At the r2SCAN+U level, HfO9V3 (No. 9) shows an average Bader volume per Hf atom of 10.1 Å3, an average Bader volume per V atom of 8.1 Å3 and an average Bader volume per O atom of 18.5 Å3.
According to r2SCAN+rVV10, Cl3SZr (No. 13) has an average Bader volume per Zr atom of 12.2 Å3, an average Bader volume per S atom of 26.6 Å3 and an average Bader volume per Cl atom of 30.0 Å3.
At the r²SCAN level, La2NiRh4Sn3 (No. 115) shows an average Bader volume per La atom of 22.1 Å3, an average Bader volume per Ni atom of 15.2 Å3, an average Bader volume per Rh atom of 21.8 Å3 and an average Bader volume per Sn atom of 20.3 Å3.
At the r²SCAN level, GaHfTa2 (No. 63) shows an average Bader volume per Hf atom of 16.6 Å3, an average Bader volume per Ta atom of 17.8 Å3 and an average Bader volume per Ga atom of 21.9 Å3.
According to r²SCAN, Ag2Si2Sr (No. 139) has an average Bader volume per Sr atom of 18.2 Å3, an average Bader volume per Ag atom of 20.8 Å3 and an average Bader volume per Si atom of 20.6 Å3.
At the r²SCAN level, SnYZr (No. 129) shows an average Bader volume per Y atom of 18.1 Å3, an average Bader volume per Zr atom of 21.4 Å3 and an average Bader volume per Sn atom of 39.4 Å3.
At the r²SCAN level, ordered Li2AuIn0.5Al0.5 (No. 115) shows an average Bader volume per Li atom of 3.6 Å3, an average Bader volume per Au atom of 36.6 Å3, an average Bader volume per In atom of 26.9 Å3 and an average Bader volume per Al atom of 12.4 Å3.
According to r2SCAN+U, Ba7Fe7F34 (C2/m) has an average Bader volume per Ba atom of 23.5 Å3, an average Bader volume per Fe atom of 7.7 Å3 and an average Bader volume per F atom of 14.7 Å3.
According to r2SCAN+U, O4PuU (No. 166) has an average Bader volume per U atom of 14.8 Å3, an average Bader volume per Pu atom of 16.9 Å3 and an average Bader volume per O atom of 12.3 Å3.
At the r²SCAN level, CaCoZn (No. 8) shows an average Bader volume per Ca atom of 15.0 Å3, an average Bader volume per Co atom of 20.4 Å3 and an average Bader volume per Zn atom of 21.0 Å3.
According to r2SCAN+rVV10, ordered RbI0.5Cl0.5 (No. 166) has an average Bader volume per Rb atom of 29.8 Å3, an average Bader volume per I atom of 61.4 Å3 and an average Bader volume per Cl atom of 41.6 Å3.
According to r²SCAN, ordered NbW0.8Mo0.2 (No. 123) has an average Bader volume per Nb atom of 14.5 Å3, an average Bader volume per W atom of 19.3 Å3 and an average Bader volume per Mo atom of 18.1 Å3.
According to r²SCAN, In3Sc6Zr (No. 11) has an average Bader volume per Sc atom of 15.2 Å3, an average Bader volume per Zr atom of 33.6 Å3 and an average Bader volume per In atom of 35.6 Å3.
At the r²SCAN level, BaLaMg17 (No. 160) shows an average Bader volume per Ba atom of 31.6 Å3, an average Bader volume per La atom of 31.5 Å3 and an average Bader volume per Mg atom of 22.1 Å3.
At the r2SCAN+rVV10 level, Hg3PaSe2Br6 (C2/m) shows an average Bader volume per Hg atom of 29.2 Å3, an average Bader volume per Pa atom of 18.9 Å3, an average Bader volume per Se atom of 32.1 Å3 and an average Bader volume per Br atom of 36.7 Å3.
At the r²SCAN level, Ta6PtGa (Pm-3) shows an average Bader volume per Ta atom of 16.3 Å3, an average Bader volume per Pt atom of 22.7 Å3 and an average Bader volume per Ga atom of 16.9 Å3.